compound	system	method	remark	energy of molecular adsorption, with negative values meaning bound [eV]
clean ruthenium (0001) surface	(cyclopentadienyl)tris(dimethylamido)hafnium adsorbed on a full inhibitor layer of methanethiol (bound by MeSH → CH3S* + ½ H2; 6.3 per nm²), less one molecule per cell,, 1.57 nm² supercell	optB88-vdW//r2SCAN+rVV10	not checked against measurements	-0.88
bare Mo(110)	benzenethiol adsorbed, 1.12 nm² cell	r2SCAN+rVV10	-	-3.80
bare W(110)	(cyclopentadienyl)tris(dimethylamido)hafnium adsorbed on a full inhibitor layer of methanethiol (bound by MeSH → CH3S* + ½ H2; 8.1 per nm²), 1.48 nm² cell	r2SCAN+rVV10	not checked against measurements	-0.75
amorphous HfO₂ with 6.7 OH/nm²	(cyclopentadienyl)tris(dimethylamido)hafnium adsorbed on a full inhibitor layer of hexanethiol (bound by HexSH + OH* → C6H13S* + H2O; 4.2 per nm²), less one molecule per cell,, 1.19 nm² supercell	ωB97M-V//r2SCAN+rVV10	not checked against measurements; one patch of a glass that a learned potential made; the reference layer relaxed to a lower form	-1.07
amorphous SiO2 with 4.1 OH per nm²	(cyclopentadienyl)tris(dimethylamido)hafnium adsorbed on a full inhibitor layer of trimethoxy(phenyl)silane (bound by SiPh(OMe)3 + H* → SiC8H11O2* + CH4O; 2.1 per nm²), less one molecule per cell,, 1.45 nm² cell	rev-vdW-DF2//r2SCAN+rVV10	not checked against measurements; one patch of a glass that a learned potential made; the reference layer relaxed to a lower form; the slab has a lower form	-1.00
amorphous Si₃N₄ with 4.3×10¹⁴ cm⁻² NH₂ and 4.3×10¹⁴ cm⁻² NH	bis(ethylcyclopentadienyl)ruthenium adsorbed on a full inhibitor layer of CF3COOH (bound by CF3COOH + NH2* → C2O2F3* + NH3; 3.4 per nm²), less one molecule per cell,, 1.16 nm² supercell	optB88-vdW//r2SCAN+rVV10	not checked against measurements; one patch of a glass that a learned potential made; the slab has a lower form	-1.12
bare Cu(111)	(diisopropylamino)silane adsorbed on a full inhibitor layer of butanethiol (bound by BuSH → C4H9S* + ½ H2; 6.1 per nm²), less one molecule per cell,, 1.48 nm² cell	optB88-vdW//r2SCAN+rVV10	not checked against measurements	-0.75
hydroxylated m-ZrO₂(1̄11), bridging OH coverage 4.5 nm⁻²	bis(ethylcyclopentadienyl)ruthenium adsorbed on a full inhibitor layer of trimethoxy(propyl)silane (bound by Si(nPr)(OMe)3 + H* → SiC5H13O2* + CH4O; 2.3 per nm²), less one molecule per cell,, 1.33 nm² supercell	optB88-vdW//r2SCAN+rVV10	not checked against measurements	-1.45